First-principles data

With DFT-PBEsol, we obtain for Ta₅NbMo₆ in Immm a wavenumber of the lowest-lying optical phonon at the Brillouin zone centre (negative if imaginary) of 116.9 1/cm.
Calculations on Ga₂Mg₃Bi₃ in Fmmm with LAK (remark: doubtful) yield an average DOS within approximately ±0.4 eV of the Fermi level of 0.353 states/eV per atom.
With SevenNet-0 (machine-learned potential), we obtain for Sc substituting for Y (site 3 of 3) in MgY3Ag4 in P4/mmm (1 in 12) a substitutional energy of 0.28 eV.
Calculations on a V_P (q = 0) center (site 2 of 2) in ordered InP₀.₆Sb₀.₄ in C2 (40-site supercell, all Δμ = 0 relative to the elemental phases) with PET-OMat-S+D3(BJ) (machine-learned potential) yield an E_f of 1.64 eV.
With DFT-HSE06, we obtain for the (110) surface of Ti2ZnAl in P4/mmm (7.9 Å film) an average DOS within approximately ±0.2 eV of the Fermi level of 0.786 states/eV per atom.
With DFT-PBEsol, we obtain for a neutral Ga vacancy in TaMnGa2 in P4/mmm (32-atom cell, from the pure elements) an E_f of 2.06 eV.
Calculations on the (010) surface of WSnS3Te in Imm2 (8.7 Å film) with DFT-HSE06 yield a calculated band gap of 0.59 eV.
With WC, we obtain for NbRh₂Pd in P4/mmm an average DOS within approximately ±0.4 eV of the Fermi level of 0.664 states/eV per atom.
With PBEsol+DMFT, we obtain for YNi₄P₂ in P4₂/mnm a largest local d moment surviving at long times in the paramagnet of 0.087 Bohr magnetons, a maximum instantaneous local moment of a d shell of 1.007 Bohr magnetons and a quasi-particle mass in units of the bare band mass of 1.363.
Calculations on a (100)-oriented Hf₄AlP surface in I422 (d_slab = 6.5 Å) with HISS yield a workfunction of 3.04 eV.
Calculations on Co₃AlCu₃ in Cm with DFT (LDA) yield an average DOS within approximately ±0.4 eV of the Fermi level of 0.777 states/eV per atom, a spin polarization near the Fermi level of -45.12 % and a maximum site-projected spin moment of 1.591 Bohr magnetons.
Calculations on RbLiTeCl₆ in P312 with DFT-PBEsol yield a G_Hill of 5.65 GPa, an isotropic Young's modulus in the Voigt–Reuss–Hill (VRH) scheme of 14.84 GPa, an elastic stiffness c11 of 24.45 GPa, an elastic stiffness c12 of 10.83 GPa and an elastic stiffness c13 of 9.22 GPa.